First-principles data

Task: estimate the RPBE result for nitrogen at the asymmetric Σ75 (3 -4 0)/(2 -11 10) grain boundary with 52.2° misorientation in body-centered cubic molybdenum (lowest-energy structure located, 1.34 solutes per nm²) (remark: not checked against measurements).
Answer: segregation energy from its most stable site in bulk Mo (negative if bound) (mean per solute atom) -1.97 eV